Computed values

According to PBEsol, Y₂TiInN (yttrium titanium indium nitride) in P4/mmm has an E_f of -1.01 eV/atom.
At the PET-OMat-S (machine-learned potential) level, ZrNb₃C₂N₂ in P4/mmm shows an E_f of -0.88 eV/atom.
According to r2SCAN+rVV10+SOC, PbHfSe3 in P-1 (remark: doubtful: it includes the strain energy of another functional's geometry) has an E_f of -1.00 eV/atom.
At the SCAN+rVV10 level, Tl2Ag2SeTe in P-6m2 shows an E_f of -0.20 eV/atom.
At the HSE06 level, Au2HgSiTe4 in I-42m shows an E_f of -0.13 eV/atom.
According to PBEsol, InGa₅PSb₅ in Pmm2 has an E_f of -0.11 eV/atom.
At the PET-OMat-S (machine-learned potential) level, intermetallic Mo₂IrNi in Pmm2 shows an E_f of -0.17 eV/atom.
According to SevenNet-0 (machine-learned potential), Mg2AlNbO6 in Fm-3m has an E_f of -2.36 eV/atom.
At the PBEsol level, Hf2TiCN2 in I4/mmm shows an E_f of -1.67 eV/atom.
At the LDA level, TaZrC₂ (tantalum zirconium carbide) in Pmmn (remark: doubtful: it includes the strain energy of another functional's geometry) shows an E_f of -0.82 eV/atom.
At the PBEsol level, K₃WS₄ (potassium tungsten sulfide) in I-43m shows an E_f of -0.95 eV/atom.
According to PET-OMAD-S+D3(BJ) (machine-learned potential), Cd₄Zn₂Se₃STe₂ in C2 has an E_f of -0.45 eV/atom.